Within MACE-MPA-0 (machine-learned potential), LiCdGaTe3 [Cm] is found to have a formation energy per atom of -0.59 eV per atom.